According to DFT-r2SCAN, Pt5HgP (space group P4/mmm) has a formation energy of -0.25 eV/atom.
According to DFT-r2SCAN, NaPbF3 (space group R3c, rhombohedral) has a formation energy of -2.70 eV/atom.
According to r2SCAN+rVV10, Rb2Mg2Te3 (space group Pnma) has a formation energy of -1.08 eV/atom.
At the DFT-r2SCAN level, Re2SbO6 (space group C2/c, monoclinic) shows a formation energy of -1.62 eV/atom.
At the DFT-r2SCAN level, RbEr2CuS4 (space group Cmcm, orthorhombic) shows a formation energy of -1.92 eV/atom.
According to DFT-r2SCAN, AuSi (space group Cmcm) has a formation energy of 0.07 eV/atom.
At the DFT-r2SCAN level, ordered Ge0.75Si0.25 (space group P-4m2, tetragonal) shows a formation energy of 0.01 eV/atom.
According to DFT-r2SCAN, sodium orthovanadate (space group Pmn2_1, orthorhombic) has a formation energy of -2.34 eV/atom. Experimentally, Na3VO4 (phase not stated) has a formation enthalpy of -1757 kJ/mol.
According to r2SCAN+rVV10, CsSbO3 (space group R-3, rhombohedral) has a formation energy of -1.76 eV/atom.
According to r2SCAN+rVV10, Ca4Fe9O17 (space group C2, monoclinic) has a formation energy of -2.14 eV/atom.
At the DFT-r2SCAN level, LuZnGaO4 (space group R3m) shows a formation energy of -2.58 eV/atom.
According to DFT-r2SCAN, Tb2FeCo2 (space group Cmce, orthorhombic) has a formation energy of -0.08 eV/atom.
At the DFT-r2SCAN level, Ni5Al6 (space group P-3m1, trigonal) shows a formation energy of -0.64 eV/atom.
According to DFT-r2SCAN, NbPd2 (space group Immm, orthorhombic) has a formation energy of -0.44 eV/atom.
At the DFT-r2SCAN level, NiSc7Br12 (space group R-3, rhombohedral) shows a formation energy of -1.70 eV/atom.
According to DFT-r2SCAN, Nd11Ru4In9 (space group Cmmm, orthorhombic) has a formation energy of -0.53 eV/atom.